Compound & Symmetry & Case & Theory & Remark & Result \\
\hline
gaseous triaz⁺ & - & singlet, cation of: the neutral radical of the 1,3-diisopropyltriazenido ligand & ωB97X-D3(BJ) & - & minimum Hirshfeld group charge q(CH$_{3}$) 0.10 e; highest sum of Hirshfeld atomic charges within one CH$_{3}$ group 0.12 e; Hirshfeld charge per CH group 0.14 e; minimum Hirshfeld charge on a single N atom 0.03 e; Hirshfeld charge of the most positive nitrogen atom 0.23 e \\
low-density non-crystalline InGaZnO$_{4}$ (mass density 4.75 g/cm³) & - & O atom (of a hydroxyl; neighbours Ga at 1.90 Å (which has 4 O), Zn at 2.07 Å (5 O), In at 2.52 Å (5 O); H at 0.972 Å; 0.97 Å from the defect) at interstitial H (charge -1; as a hydroxyl; nearest metals Ga at 2.5 Å, Zn at 2.5 Å, Ga at 2.9 Å, Zn at 2.9 Å and Zn at 3.2 Å) & LAK on r²SCAN geometries & such values missed their lab check; a learned potential made the glass; metals trap two of the electrons, and in HSE06 such forms are almost never as stable as charge +1; includes a lasting rearrangement of the glass & C_Q(¹⁷O) -6.74 MHz; EFG asymmetry parameter η 0.53 \\
4H-carborundum & - & O hopping between interstitial positions, path: the lowest for long-range travel within one plane, charge 0 & r2SCAN & a rival form or path lies close; not checked against measurements & minimum eigenvalue of ΔP$_{ij}$ = P$_{ij}$(saddle) − ⟨P$_{ij}$(ground state)⟩, averaged over orientations, P being the elastic dipole tensor (positive for expansion) -24.6 eV; ΔP$_{2}$ (ΔP$_{1}$ ≤ ΔP$_{2}$ ≤ ΔP$_{3}$), principal values of the saddle-point elastic dipole minus the orientation-averaged ground-state dipole, positive = expansive 11.6 eV; highest principal value of the activation elastic dipole tensor (saddle point minus orientation-averaged ground state, positive for expansion) 15.7 eV \\
wurtzite AlN with Mg on 16.7% of the cation sites and Ti on 16.7% of the cation sites & - & (0001) film at +2% biaxial strain, one quasi-random Al32Mg8Ti8N48 cell, single domain & r2SCAN & not checked against measurements & C$_{11}$ 306 GPa; C$_{12}$ 118 GPa; C$_{13}$ 116 GPa; C$_{33}$ 197 GPa; C$_{44}$ 113 GPa \\
amorphous Si$_{30}$B$_{8}$O$_{72}$ (borosilicate glass, 4 B : 15 Si) & - & reaction Si-O + HF → Si-F + H-O of one molecule with one Si-O bond, site selected as typical, Si–O distance 1.61 Å, first shell of 4 O for the attacked Si and 2 Si for the leaving O, Si–O–Si = 148° & PBE0-D3(BJ) on r²SCAN+rVV10 geometries & not checked against measurements; the glass is a bond-switching model & E(pre-reaction complex) − E(empty glass) − E(free molecule) -0.38 eV \\
isolated neutral Na–Ru atom pair & - & lowest-energy electronic state found & scalar-relativistic r²SCAN & - & HOMO energy at 1.8 Å -4.07 eV; HOMO energy at 2 Å -3.97 eV; HOMO energy at 2.2 Å -3.91 eV; HOMO energy at 2.4 Å -3.87 eV \\
NH$_{2}$/NH$_{3}$-terminated AlN(0001), with NH$_{2}$ on 3/4 and NH$_{3}$ on 1/4 of the topmost Al atoms & - & reaction N-H* + RuCpEt(CO)2 → N-Ru(C5H5)(CO)2* + C2H6 (RuCpEt(CO)2 = dicarbonyl(cyclopentadienyl)(ethyl)ruthenium), 10 Pa gas pressure, 1.00 nm² cell & transition-state theory on optB88-vdW//r²SCAN+rVV10 & r2SCAN+rVV10 missed its lab check on sticking probabilities; a lower path may exist; the polar slab has an unscreened field; with estimated vibrations & common logarithm of the net per-site reaction rate in s⁻¹ at 150 °C, competition from other reactions ignored -24.6; common logarithm of the net per-site reaction rate in s⁻¹ at 250 °C, competition from other reactions ignored -19.9; common logarithm of the net per-site reaction rate in s⁻¹ at 350 °C, competition from other reactions ignored -16.7; common logarithm of the net per-site reaction rate in s⁻¹ at 450 °C, competition from other reactions ignored -14.3 \\
α-quartz silicon(IV) oxide & - & Cu$_\text{Si}$, charge 0, spin 3/2, about C2 symmetry, nucleus: Cu with 4 O at 1.78 to 1.79 Å, part of the defect and with the most spin & HSE06 & - & N↑ − N↓ in the atom's Voronoi cell 1.168 electrons; l = 0 projected spin population in the atom's PAW sphere -0.018 electrons; p-projected spin magnetization within the atom's PAW sphere 0.036 electrons; d contribution to the site's PAW-sphere spin magnetisation 1.127 electrons \\
Si (elemental silicon) & - & Zr$_\text{i}$, charge +1, spin 3/2, about Td symmetry, nucleus: Si with 4 Si at 2.35 to 2.36 Å, 8.06 Å from the atom with the most spin, mean of 24 alike & PBEsol on HSE06 geometries & - & N↑ − N↓ in the atom's Voronoi cell 0.006 electrons \\
amorphous TiO2 with 4.1 OH per nm² & - & reaction O-H* + Ru(EtCp)2 → O-Ru(EtCp)* + EtCpH (Ru(EtCp)2 = bis(ethylcyclopentadienyl)ruthenium) at a full inhibitor layer of butylphosphonic acid (bound by BuPO3H2 + OH* → PC4H10O3* + H2O; 3.4 per nm²), 1.46 nm² cell & rev-vdW-DF2//r²SCAN+rVV10 & not checked against measurements; from a constrained structure, not a true saddle; its electronic state is in doubt; one patch of a glass that a learned potential made & saddle-point energy relative to the isolated reactants 8.21 eV; reaction barrier from the adsorbed state 9.03 eV; shift of the transition-state energy by the inhibitor, inhibited less uninhibited surface, each at its best site 7.76 eV \\
the product complex of the gas-phase ligand exchange CuCl + AlI3 → CuI + AlClI2 & - & singlet & PW6B95-D3(BJ)//ωB97X-D3(BJ) & not checked against measurements & relative enthalpy ΔH at 298 K (isolated reactants taken as zero) -230.4 kJ mol⁻¹ \\
NiSi & Pnma & free-standing 0.67 nm thick (010) film, 4 atomic layers, with 3.5 H atoms/nm² adsorbed in an ordered layer on the top face, 300 K, current along [001] & r2SCAN & not checked against measurements & Sharvin conductance per unit width 2.98 G₀/nm; Sharvin conductance per unit area 0.346 ×10¹⁵ S/m²; bulk-normalized ballistic conductance per area 0.689; relative conductivity σ/σ$_{bulk}$ (constant-τ approximation, same τ for both) 0.373; ballistic conductance normalized to the clean-film value in the same crystallographic direction 0.708 \\
amorphous Al$_{2}$O$_{3}$ on cubic bixbyite In$_{2}$O$_{3}$(001) & - & O atom (bonded to 3 Al at 1.79 to 1.87 Å; 4.4 Å into the amorphous Al2O3 from the interface) in a stack & PBEsol ΔSCF on HSE06 geometries & atoms' shifts narrowly missed their lab check; one small model of the interface; includes this model's interface dipole & core-level O 1s binding-energy shift (relative to the mean line inside the bixbyite In2O3) 1.57 eV; initial-state part of the O 1s shift (relative to the mean line inside the bixbyite In2O3) 0.19 eV; final-state (screening) part of the O 1s shift (relative to the mean line inside the bixbyite In2O3) 1.38 eV \\
amorphous In-Ga oxide (In:Ga = 1:5) & - & Ga atom (bonded to 4 O; 3.92 Å from the defect) at an O vacancy holding one H (charge -1; as H on metal; the missing O was bonded to 3 Ga; nearest metals Ga at 1.6 Å, In at 1.8 Å, Ga at 2.1 Å, Ga at 3.1 Å and Ga at 3.4 Å) & LAK on r²SCAN geometries & such values missed their lab check; a learned potential made the glass; metals trap two of the electrons, and in HSE06 such forms are almost never as stable as charge +1 & gallium-71 quadrupolar coupling C_Q 9.3 MHz \\
hexagonal dinickel phosphide & - & r2SCAN lattice parameters and atomic positions & PBEsol + Boltzmann transport with a constant mean free path & the same calculation in r2SCAN missed its lab check & 295 K Hall concentration (unsigned, from the mean Hall coefficient) 4.14 ×10²² cm⁻³; μ$_{H}$(295 K) per nm of mean free path 1.32 cm2/V·s \\
gaseous CuMe & - & name: methylcopper & ωB97M-V//ωB97X-D3(BJ) & - & energy of the relaxed cation relative to the cation at the neutral geometry -0.09 eV; anion energy change on optimisation from the neutral molecule's geometry -0.01 eV \\
the aqueous cleavage of the Ge-H bond of Ge(GeH3)3-H (a cluster model of germanium) by water & - & 3 further explicit waters, in pure water, direct path with no adduct & ωB97M-V/SMD//B3LYP-D4 & this method missed its lab check; ωB97M-V's barriers for Ge and SiGe are far above those from measured etch rates & in vacuo electronic energy contribution to the free energy of activation at 25 °C 196.1 kJ mol⁻¹; continuum solvation contribution to ΔG‡ at 25 °C -39.1 kJ mol⁻¹; zero-point energy contribution to the Gibbs free energy of activation at 25 °C -8.4 kJ mol⁻¹; ΔH‡_thermal (25 °C, excl. ZPE) -2.2 kJ mol⁻¹; −TΔS‡ at 25 °C 51.1 kJ mol⁻¹ \\
HfO$_{2}$ (polar orthorhombic, No. 29) doped with Sc and Nb on 6.25% and 6.25% of the cation sites respectively & - & zero stress, single Hf$_{28}$Sc$_{2}$Nb$_{2}$O$_{64}$ SQS cell, homogeneous polarization switching with polar and spacer layers interchanged & PBEsol & not checked against measurements & ΔE(reversed − initial), same dopant site occupancy 1.2 meV per formula unit; spontaneous polarization P$_{s}$ (half the switched charge along c) 54.9 μC/cm2 \\
gas-phase dissociative ionization e⁻ + Ta(NtBu)(NEtMe)2 → Ta(NEtMe)2 + NtBu⁺ (rearranged) + 2 e⁻ & - & - & ωB97M-V//ωB97X-D3(BJ) & not checked against measurements & thermodynamic threshold (T = 0 K) 11.82 eV \\
an adlayer of NH2 on Si-terminated Mo5Si3(110) & - & 1.01 nm² cell & optB88-vdW//rev-vdW-DF2 & not checked against measurements; the surface itself rearranges & average formation energy per adsorbed species at 9.9 per square nanometre, relative to NH$_{3}$ and H$_{2}$ in the gas phase -0.50 eV; average formation energy per adsorbed species at 11.9 per square nanometre, relative to NH$_{3}$ and H$_{2}$ in the gas phase -0.39 eV; average formation energy per adsorbed species at 13.9 per square nanometre, relative to NH$_{3}$ and H$_{2}$ in the gas phase -0.22 eV; average formation energy per adsorbed species at 15.9 per square nanometre, relative to NH$_{3}$ and H$_{2}$ in the gas phase 0.05 eV \\
amorphous In-Ga-O with In:Ga = 3:1 & - & In atom (bonded to 5 O; 2.56 Å from the defect) at an O vacancy holding one H (charge +1; as H on metal; the missing O was bonded to 4 In; nearest metals In at 2.0 Å, In at 2.4 Å, In at 2.5 Å, In at 2.6 Å and In at 3.2 Å) & r2SCAN & such values missed their lab check, which had only other elements; a learned potential made the glass & C_Q (e²qQ/h) of ¹¹⁵In -224 MHz; EFG asymmetry parameter η 0.77 \\
isolated neutral Ni–Cs atom pair & - & unrestricted formalism, lowest electronic state obtained & scalar-relativistic r²SCAN & - & excess of α over β electrons at an interatomic distance of 0.3 Å 1; excess of α over β electrons at an interatomic distance of 0.35 Å 1; excess of α over β electrons at an interatomic distance of 0.4 Å 1; excess of α over β electrons at an interatomic distance of 0.45 Å 3; excess of α over β electrons at an interatomic distance of 0.5 Å 3; excess of α over β electrons at an interatomic distance of 0.6 Å 1 \\
Mo(110), with half a layer of O in threefold hollows (2×1) & - & surface Mo atom (bonded to 14 Mo, and to N of the adsorbate; 3.3 Å below the adsorbate-free surface's top heavy atom) beside reacted NF3 (split into N (on Mo) and 3 × F (on Mo)), coverage 0.89 per nm² & r²SCAN ΔSCF on r²SCAN+rVV10 geometries & its lab check passed, but had no case like this; other products may be lower & Mo 3d5/2 binding energy (referenced to the Fermi level, calibrated to one measured line) 228.04 eV; Mo 3d5/2 binding energy shift relative to the substrate peak 0.15 eV; ΔBE_initial(Mo 3d5/2) vs. substrate peak 0.20 eV; Mo 3d5/2 XPS shift due to final-state effects, measured from the substrate's own peak -0.05 eV \\
cobalt at the Σ13 (510)[001] symmetric tilt boundary of face-centered cubic Cu & - & area per solute atom of 0.98 nm² & r2SCAN & not checked against measurements & free-surface segregation energy, ΔE$_{seg}$^FS, relative to substitutional solute in bulk Cu, for the lowest-energy site on either fracture surface (negative = segregation favored) 0.02 eV \\
monoclinic HfO2 & P21/c & N on O's site next to N on O's site, charge +1, spin 1/2, on the O site with 3 Hf at a mean 2.08 Å and the O site with 3 Hf at a mean 2.08 Å, about C1 symmetry, nucleus: Hf with 5 O at 2.09 to 2.17 Å and 2 N at 2.10 to 2.19 Å, 2.1 Å from the atom with the most spin & DD-PBE0 on HSE06 geometries & the isotropic part lacks core polarization & isotropic hyperfine coupling constant of ¹⁷⁷Hf -10.1 MHz; axial hyperfine constant b of hafnium-177 with A∥ = a + 2b 1.59 MHz \\
gaseous CH2SH & - & name: sulfanylmethyl radical & CCSD(T)//ωB97X-D3(BJ) & not checked against measurements & IP_vert 7.56 eV; vertical electron detachment energy of the anion 1.26 eV \\
NbAs (niobium monoarsenide) & No. 109 & freestanding (100) thin film (t = 1.21 nm), 7 monolayers & RPBE on rescaled r²SCAN geometries & functionals differ widely on its moments & largest local magnetic moment on any atom 0.31 μ_B; minimum local magnetic moment (negative if antiparallel to the largest) -0.05 μ_B; summed site magnetic moments Σm_i per 28-atom cell 0.67 μ_B \\
an intermediate of the gas-phase ligand exchange Cu(Me-amd) + BH3 → CuH + BH2N(C(CH3)(NCH3))(CH3) & - & singlet, with both the old and the new bonds; Me-amd: N,N'-dimethylacetamidinate & ωB97M-V//ωB97X-D3(BJ) & not checked against measurements & relative enthalpy ΔH at 298 K (isolated reactants taken as zero) -262.7 kJ mol⁻¹ \\
an adlayer of atomic Si on Al-terminated θ-CuAl2(001) & - & 1.46 nm² cell & r²SCAN+rVV10//rev-vdW-DF2 & not checked against measurements; the surface itself rearranges & average formation energy per adsorbed species at 10.9 per square nanometre, relative to SiH$_{4}$ and H$_{2}$ in the gas phase 0.06 eV \\
Zr (zirconium) & No. 194 & O hopping between interstitial positions, approximately isotropic, value for the fastest direction, O$_{2}$ gas at 1 bar, hypothetical dilute solid solution with no compound phases & PBEsol + harmonic transition-state theory on rescaled r²SCAN geometries and vibrations & the same calculation in r2SCAN missed its lab check on diffusivities; beyond the dilute limit, so only a formal value & log₁₀ of the permeability Φ (atoms m⁻¹ s⁻¹) at 100 °C 68.7; log₁₀ of the permeability Φ (atoms m⁻¹ s⁻¹) at 400 °C 46.1; log₁₀ of the permeability Φ (atoms m⁻¹ s⁻¹) at 800 °C 35.7 \\
Si-terminated MnP-type IrSi(100) with a flat, clean surface & - & cut with its top layer 1.00 Å above the next (Ir) layer, primitive surface cell & LAK + Boltzmann transport & the same calculation in r2SCAN missed its lab check on pure metals & complement of the specularity parameter, 1 - p (0 for specular scattering) 0.318; direction-averaged (ρ − ρ$_{bulk}$)·d per surface of a thick film 6.98 μΩ cm nm; thickness-normalized surface resistivity contribution, Δρ·t per surface, thick film, [010] current direction 0.36 μΩ cm nm; thickness-normalized surface resistivity contribution, Δρ·t per surface, thick film, [001] current direction 13.54 μΩ cm nm; diffuse scattering fraction 1 - p before relaxation (0 for specular scattering) 0.122; (ρ − ρ$_{bulk}$)·d per surface of a thick film in the fully diffuse limit 21.93 μΩ cm nm \\
the reaction WOCl4* + SiCl3* → WOCl3* + SiCl4* on Si-terminated tetragonal WSi2(112) & - & - & harmonic transition-state theory on r²SCAN+rVV10//rev-vdW-DF2 & the same calculation in rev-vdW-DF2 missed its lab check on barriers; the surface itself rearranges; a lower path, on which other bonds change too, may exist; the barrier may be far too high, as the path may not begin at the reactant's lowest pose; further bonds break past the saddle & log10 of the reverse rate constant in s⁻¹ at 300 °C, per site at unit coverages -8.8 \\